Computed values

When Ca2MgIr2 (No. 15) is calculated with r2SCAN meta-GGA, the mean spins with what they induce (Ir) is 0.24 μB.